Calculated properties

Calculations on a neutral Ge vacancy in Li2Be2GeS (space group P4mm) (24-atom cell) with PBE (remark: doubtful: the moment doesn't fit the electron count, so bands are partly filled on this k-mesh) yield a theoretical HOMO-LUMO energy gap ΔEHL of 0.000 eV.